DFT results

[DD-r²SCAN] α-Al2O3 in R-3c, Au_Al, net spin 1 μB at charge +1 and 2 μB at charge 0 (remark: such values missed their lab check): Eem for electron capture at q = +1 (vertical, if radiative) = 5.33 eV, vertical excitation energy from the defect level to the CBM, initial charge state 0 = 8.36 eV, vertical optical emission energy, defect to valence band, charge 0 before capture = 1.79 eV, Franck-Condon photoionization energy for hole release from charge +1 = 4.82 eV
[RPBE] Co in Fm-3m, Ar migration by the interstitial mechanism, ferromagnetic, at the highest saddle for diffusion in three dimensions, Ar next to 6 Co, host Co displaced off the lattice sites: Ar Bader charge = -0.29 e, Bader atomic volume of argon = 12.7 Å^3, atomic magnetic moment of argon = 0.06 μB, change in total magnetic moment relative to the perfect crystal = -1.4 μB
[r²SCAN+rVV10] Si(100)-(2×1) with the dangling bond of every dimer atom saturated by one H, surface Si atom (bonded to H and 2 Si, and to O of the adsorbate; 0.1 Å above the adsorbate-free surface's top heavy atom) beside reacted MoOCl4 (split into Cl4Mo (on H) and O (on Si)), coverage 0.85 per nm² (remark: other products may be lower): length of the Si–H bond = 1.49 Å, silicon–silicon bond length = 2.35 Å, silicon–oxygen bond distance to the adsorbate = 1.66 Å
[RPBE//rev-vdW-DF2] the reaction Al(N(CH3)2)2* → Al(N(CH3)2)* + N(CH3)2* on Al/Ru-terminated RuAl(110): transition-state energy relative to the adsorbed reactant = 0.27 eV
[LAK on r²SCAN geometries] amorphous Ga-Zn oxide (Ga:Zn = 1:1), Ga atom (neighbours O at 1.78, 1.84 and 1.90 Å; nearest metal Zn at 2.68 Å; 1.56 Å from the defect) with the most spin in its sphere at an O vacancy (charge +1; the missing O was bonded to 2 Ga and 1 Zn; nearest metals Ga at 1.6 Å, Ga at 2.0 Å, Zn at 2.4 Å, Zn at 3.1 Å and Zn at 3.2 Å) (remark: a learned potential made the glass; this form is never the stable one in HSE06): local s spin magnetization inside the PAW sphere = 0.091 electrons, atomic p spin population (PAW sphere) = 0.113 electrons, net spin of d character in the atom's projector augmented-wave sphere = 0.009 electrons
[r2SCAN] monoclinic HfO2 in P21/c, Sr on Hf's site next to a vacancy of O, on the O site with 3 Hf neighbours at a mean 2.08 Å, net spin 1 μB at charge +1 and 0 μB at charge 0 (remark: one charge is never the lowest (negative U); one charge would lose its carrier to a band; such energies were too low in their lab check): Eem for electron capture at q = +1 (vertical, if radiative) = 3.64 eV
[r²SCAN+rVV10] adsorbed molybdenum cluster of 2 atoms on clean monoclinic WO3(001), lowest form found, unreacted with the surface (remark: this method missed its lab check; may include a change of the surface itself): E_form per atom (vs. bulk metal) = 1.83 eV, average binding energy per atom of the supported cluster, free-atom reference (positive = bound) = 4.16 eV
[r²SCAN with HSE06 band edges] tetragonal PbTiO3 in P4mm, K_Pb, with the pure elements as reservoirs (remark: not checked against measurements): ΔHf (EF = E_VBM + Eg/2) = -1.40 eV, ground-state defect charge for EF − EV = Eg/2 = -1 e
[r²SCAN+rVV10//rev-vdW-DF2] AlHI2 on the Al-terminated (110) surface of D0₂₃ ZrAl3 (remark: the same calculation in rev-vdW-DF2 missed its lab check): surface binding energy of the adsorbate, Eb (negative if bound) = -2.75 eV, formation energy with Al(s), HI(g) and H2(g) as reference states = -4.20 eV
[HSE06] C_N(outer) in free-standing 1L WSi2N4 (remark: a shallow level, mostly set by the cell's size; depends on the cell's size; such values missed their lab check): acceptor ionization energy (0/1-) = 0.45 eV, Ec − ε(0/1-) = 2.19 eV, position of the 0/-1 defect transition level relative to E_vac = -5.03 eV
[PBEsol] single Zn adatom on clean TiC(100), unreacted with the surface (remark: the same calculation in r2SCAN+rVV10 missed its lab check): energy released on adsorbing a free atom from vacuum (positive if exothermic) = 0.38 eV
[HSE06 on r²SCAN geometries] amorphous In-Ga-Zn-O (In:Ga:Zn = 5:1:6), In atom (bonded to 5 O at 2.05 to 2.35 Å), defect-free, quenched sample 5 (remark: such values missed their lab check, which had only other elements; a learned potential made the glass): ¹¹⁵In NQCC (C_Q) = -239 MHz
[transition-state theory on r²SCAN+rVV10] α-cristobalite SiO2(101) surface with 4.9 single silanol groups/nm², reaction O-ZrI3* + H2O → O-ZrI2(OH)* + HI (co-reactant's ligand exchange; following O-H* + ZrI4 → O-ZrI3* + HI; the grafted Zr is bonded to one O and one OH of the surface), 1.63 nm² cell (remark: this method missed its lab check on barriers): decadic logarithm of the rate of passage over the barrier (s⁻¹ per empty site) starting from gas at 1 Torr and 300 °C = 2.9, decadic logarithm of the rate of passage over the barrier (s⁻¹ per empty site) starting from gas at 1 Torr and 400 °C = 2.7, log10(k/s⁻¹) from the adsorbed state at 100 °C = 0.5, log10(k/s⁻¹) from the adsorbed state at 200 °C = 3.0, log10(k/s⁻¹) from the adsorbed state at 300 °C = 4.7, log10(k/s⁻¹) from the adsorbed state at 400 °C = 5.8
[r²SCAN+rVV10] wurtzite AlN with Mg and Hf substituting for 25% and 25% of all cations, respectively, and successively filling neighboring (0001) planes, stress-free, Al24Mg12Hf12N48 cell (remark: this method missed its lab check): k_t² = 9.2 %
[r2SCAN] La-doped rocksalt Zn0.67Mg0.33O with La on 4.17% of cation sites and charge-compensating cation vacancies on 2.08%, stress-free, one quasi-random Zn29Mg16La2O48 cell (remark: the same calculation in r2SCAN+rVV10 missed its lab check): energy relative to the wurtzite phase = 81.7 meV per formula unit
[BEEF-vdW on rev-vdW-DF2 geometries] uncoated θ-TaN(0001) whose outermost layer is Ta, ordered monolayer of the carboxylic acid C9H18O2 (R-COOH → RCOO* + ½ H2, R = octyl), 3.84 molecules per nm², 2 per cell (remark: not checked against measurements): work function of the bare surface = 5.25 eV